First-principles data

Within optB88-vdW//rev-vdW-DF2, Ru(CH2CHCHCH2)(ads) → Ru(ads) + CH2CHCHCH2(ads) on Ru(10-11) (remark: this method puts whole depositions too far uphill) is found to have a reaction energy with each species adsorbed separately of -0.04 eV. Within rev-vdW-DF2, the reaction N2H4* → NH2NH* + H* on Mo(110) precovered with 7.1 F per nm² (1.12 nm² cell) (remark: not checked against measurements; the layer rearranges into a higher form than its reference, and a lower one may exist) is found to have a reaction energy with each species adsorbed separately of -0.63 eV. Within HSE06-D3(BJ)//r2SCAN+rVV10 with a ωB97M-V cluster correction, the etch step (*O)3HfF + HF(g) + H2O(g) → (*O)2HfF2···*OH + H2O(g) (HF adding across the Hf-O back bond, with H2O as the proton's relay; Hf in place of the reacting Si atom) on OH-terminated SiO2(101) (α-cristobalite, single silanols, 4.9 OH nm⁻²) (computational cell spanning 1.63 nm² in the surface plane) (remark: not checked against measurements) is found to have a ΔE_rxn with reactants and products at infinite separation of -0.98 eV and an energy change on forming the adsorbed products from the separated reactants of -1.78 eV.